Formula  Symmetry  System  Theory  Average lateral strain [%]
BaZnPb2  I4/mmm  +1% uniaxial strain along [110]  DFT (r2SCAN)  -0.306
Mn2CrGeS6  R3  +4.5% uniaxial strain along [0001]  DFT (PBEsol)  -1.272